Task: estimate the PBEsol result for trigonal CoNiSbI (P3m1, #156).
Answer: electronic DOS in a window of about ±0.2 eV centered on the Fermi energy 0.768 states/eV per atom

Task: estimate the PBE+D3 result for the point defect As_S (site 4 of 4) in monoclinic LiAgP2S6 (C2, #5) (with 16.7% arsenic).
Answer: computed largest eigenvalue gap in the neighborhood of the Fermi level 0.531 eV and computed E_LUMO − E_HOMO 0.000 eV

Q: What does LDA give for the point defect V_Mg^{×} in rhombohedral MgSnSb2 (R3m, #160) (28-site supercell)?
A: The electronic DOS in a window of about ±0.4 eV centered on the Fermi energy is 0.345 states/eV per atom.

Q: What does revPBE give for the (100) surface plane of orthorhombic IrSbS (Pmn21, #31) (3.8-Å-thick slab)?
A: The VBM depth below vacuum is 4.67 eV.

Task: estimate the PBEsol result for the (100) surface plane of orthorhombic ordered Ta0.5Nb0.5N (Imm2, #44) (7.3-Å-thick slab).
Answer: mean nearest-neighbour (NN) spacing 2.129 Å, separation of the film's two opposite outermost atomic planes 5.711 Å and shortest nearest-neighbor distance 2.039 Å

Q: What does RPBE give for the point defect In_i^{×} in hexagonal Ti4InAlC2 (P-6m2, #187) (32-atom cell, chemical potentials of the pure elements) (remark: doubtful: it includes the strain energy of another functional's geometry)?
A: The formation enthalpy is 2.41 eV.

Task: estimate the PBEsol result for the (100) surface plane of monoclinic Ti3Cr2N5 (C2/m, #12) (4.2-Å-thick slab).
Answer: net magnetic moment μ 0.29 μB per atom

Task: estimate the PBE result for the point defect Hf_Si^{×} (site 2 of 2) in tetragonal HfZrSi2O8 (I-4m2, #119) (36-site supercell).
Answer: average outward breathing displacement of the defect's nearest neighbours 0.233 Å and max. displacement of host atoms 0.253 Å